{"compound": "amorphous Ta3N5", "system": "one H2 molecule, at one cell's lowest site, centred 2.44 Å from the nearest atom of the undisturbed glass, closest contact H to N 2.24 Å", "method": "r²SCAN+rVV10", "remark": "not checked against measurements; a learned potential made the glass; for the intact gas, which may also react with the glass", "dissolution energy (referenced to the free gas, negative if favorable) [eV]": -0.13, "zero-point energy correction to the solution energy [eV]": 0.12}
{"compound": "amorphous Al2O3 between TiN(001) electrodes with 5.2 more O per nm²", "system": "Ti atom (bonded to 4 N at 1.98 to 2.17 Å and 2 O at 2.15 to 2.22 Å; 3.2 Å from the defect's centre; in the electrode's outer plane) at Al on N's site (2.1 Å into the amorphous Al2O3 from the electrode's outer plane) in a stack", "method": "PBEsol ΔSCF on r²SCAN geometries", "remark": "atoms' shifts narrowly missed their lab check; one small model of the interface; the stack has a lower, rebuilt form; includes a wider rearrangement of the stack; atoms move off their sites", "Ti 2p BE shift vs. the same atom without the defect [eV]": -0.46, "ΔEB^initial(Ti 2p) vs. the same atom without the defect [eV]": -0.28, "final-state (screening) contribution to the Ti 2p binding energy shift relative to the same atom in the defect-free structure [eV]": -0.18}
{"compound": "clean TiN(100) surface", "system": "one impact of a neutral 25 eV F atom, at normal incidence onto a 0 K slab, trajectory passing 1.08 Å from N at the top and 1.12 Å from Ti 0.2 Å lower, depths measured from the host's highest atom, positive downward, negative above", "method": "r²SCAN molecular dynamics", "remark": "one trajectory, not a mean", "kinetic energy of the substrate at t = 29.6 fs [eV]": 14.85, "kinetic energy of the substrate at t = 47.2 fs [eV]": 8.14, "kinetic energy of the substrate at t = 118.1 fs [eV]": 10.24, "kinetic energy of the substrate at t = 197.5 fs [eV]": 8.24, "kinetic energy of the substrate at t = 291.1 fs [eV]": 10.81, "kinetic energy of the substrate at t = 399.5 fs [eV]": 7.60}
{"compound": "cubic gallium antimonide", "system": "beryllium–hydrogen defect pair (Be_Ga–H_i), charge 0, C3v symmetry, atom: the defect's Be, with 1 H and 3 Sb as neighbours", "method": "DFT-r2SCAN", "highest local vibrational mode (LVM) frequency with only this atom allowed to move [cm⁻¹]": 471, "middle principal Einstein frequency of the atom with the rest of the lattice held fixed [cm⁻¹]": 471, "Einstein wavenumber along the softest principal axis (all other atoms fixed) [cm⁻¹]": 370}
{"compound": "amorphous In-Zn oxide (In:Zn = 2:1)", "system": "Zn atom (bonded to 5 O; 3.69 Å from the defect) at interstitial H (charge -1; as H on metal; nearest metals Zn at 1.7 Å, In at 2.1 Å, In at 2.2 Å, In at 3.0 Å and In at 3.0 Å)", "method": "DFT-r2SCAN", "remark": "not checked against measurements; a learned potential made the glass; usually not the lowest form at this charge; without the cell's charged background, about 0.2 eV higher per unit of positive charge; with the core hole its sign may differ", "initial-state contribution to the Zn 1s binding energy shift from the average over Zn atoms in the defect-free film [eV]": -0.26, "defect-induced initial-state shift in the Zn 1s binding energy of the same atom [eV]": 0.01}
{"compound": "tetragonal W2N (ditungsten nitride)", "space_group": "I41/amd", "system": "isolated 0.43 nm thick (100) slab, conduction along [001] at 300 K, 2 atomic planes thick", "method": "DFT-r2SCAN", "remark": "not checked against measurements", "Sharvin conductance per unit width [G₀/nm]": 5.33, "Sharvin conductance per unit area [×10¹⁵ S/m²]": 0.961, "ratio of ballistic conductance per cross-sectional area to that of the bulk": 1.33, "conductivity relative to bulk at the same constant relaxation time": 1.18}
{"compound": "one oxygen atom introduced into the amorphous Ni50Zr50 structure", "system": "average of cells, highest saddle of the minimax percolating path", "method": "DFT-r2SCAN", "remark": "a learned potential made the glass", "dNN of O [Å]": 1.94, "Nc of O": 4.3}
{"compound": "the reaction N2H4* → 2 NH2* on Rh(211) precovered with 5.6 Cl per nm²", "system": "1.07 nm² cell", "method": "RPBE//rev-vdW-DF2", "remark": "not checked against measurements", "energy of reaction with all species adsorbed separately [eV]": -0.49}
{"compound": "excess Rh atom in non-crystalline TeO2", "system": "defect charge 0, energetically preferred site of each cell, arithmetic mean over cells", "method": "HSE06 on r²SCAN geometries", "remark": "not checked against measurements; a learned potential made the glass", "solution energy relative to a free Rh atom [eV]": -3.35}
{"compound": "wurtzite aluminum nitride", "space_group": "P63mc", "system": "germanium–magnesium defect pair (Ge_Al–Mg_Al), charge state 0", "method": "DFT-r2SCAN", "remark": "such values missed their lab check, which had only other elements", "Al 2p initial-state CLS (binding-energy scale, perfect-crystal reference) of one atom at a distance of 2.7 Å from the defect centre [eV]": 0.01, "mean initial-state Al 2p binding energy shift of 2 atoms at 3.4 Å from the defect centre, relative to the pristine crystal [eV]": -0.21, "initial-state Al 2p core-level binding energy shift relative to the pristine crystal, averaged over 2 atoms at 4.1 Å from the defect center (lower value of 2 inequivalent site types at that distance) [eV]": -0.24, "Al 2p BE shift vs. defect-free bulk in the initial-state approximation (single atom 4.1 Å from the defect centre, higher-valued of 2 environments at this distance) [eV]": 0.20, "Al 2p initial-state CLS (binding-energy scale, perfect-crystal reference) of one atom at a distance of 4.7 Å from the defect centre [eV]": -0.29}
{"compound": "model 2 of the a-HfO2/a-SiO2 interface with a nearby O vacancy and added H", "system": "z = 1.0 Å into amorphous HfO2, with z = 0 at interface 1", "method": "DFT-HSE06", "remark": "one site in one model; the passivant doesn't stay bonded at the defect; its depth differs with its charge", "total spin magnetization in charge state +2 [μB]": 1, "shortest bond length of the H atom, to O, charge state +2 [Å]": 0.965, "intrinsic atomic orbital charge, H atom, q = +2 [e]": 0.43, "maximum on-site spin moment from Hirshfeld partitioning, on Hf, charge state +2 [μB]": 0.29}
{"compound": "cubic aluminum arsenide", "system": "germanium incorporated on the arsenic sublattice (Ge_As), q = +1, spin state 2S = 2", "method": "DFT-HSE06", "remark": "rough, as its electronic state depends on the k-points", "minimum principal value of the onsite force-constant tensor Φii of the germanium atom [eV/Å²]": 4.4, "intermediate principal value of the onsite force-constant tensor Φii of the germanium atom [eV/Å²]": 4.4, "on-site spring constant k_max of germanium in the direction of greatest stiffness [eV/Å²]": 10.8}